compound, case, functional, remark, "E_seg(9→2), negative = favourable [eV]"
otherwise bare Si(001)-2×1 surface with a full top layer of Sb atoms, "neutral C atom on Si's site, lateral cell area of 2.36 nm²", HSE06-D3(BJ)//r2SCAN+rVV10, r2SCAN+rVV10 missed its lab check; includes a rearrangement of the surface, -0.01